First-principles data

reaction Ru(PhEt)(chd)* → Ru(chd)* + PhEt* on Ru(0001) precovered with 5.0 O per nm², 1.59 nm² cell, PhEt: ethylbenzene, chd: 1,3-cyclohexadiene / optB88-vdW//rev-vdW-DF2 (remark: the same calculation in rev-vdW-DF2 missed its lab check on clean surfaces' barriers; the clean surface's value is doubtful; DFT didn't follow the whole path; the saddle is mainly another motion than the bond's breaking) / change in transition-state energy from the clean surface, with both energies relative to the gas: -0.19 eV
HCOOH* → HCO* + OH* on Mo(110) precovered with 7.1 F atoms/nm², cell cross-section 1.12 nm^2 / rev-vdW-DF2 (remark: this method missed its lab check on clean surfaces' barriers; the barrier may be too high, as the path starts above the reactants' lowest state; the layer rearranges into a higher form than its reference, and a lower one may exist) / change in transition-state energy from the clean surface, with both energies relative to the gas: 0.56 eV
the reaction C2H2* → 2 CH* on Rh(111) precovered with 11.9 O per nm², 1.01 nm² cell / optB88-vdW//rev-vdW-DF2 (remark: the same calculation in rev-vdW-DF2 missed its lab check on clean surfaces' barriers; the layer rearranges into a higher form than its reference, and a lower one may exist; the clean surface's value is doubtful) / change in transition-state energy from the clean surface, with both energies relative to the gas: 2.12 eV
reaction AlH3(N(CH3)3)* → AlH3* + N(CH3)3* on Al/Ni-terminated NiAl(110) precovered with 3.2 CH2CHCH2 per nm², cell cross-section 0.94 nm^2 / optB88-vdW//rev-vdW-DF2 (remark: the same calculation in rev-vdW-DF2 missed its lab check on clean surfaces' barriers; only an estimate, as no saddle converged; the clean surface's value is doubtful) / change in transition-state energy from the clean surface, with both energies relative to the gas: 0.01 eV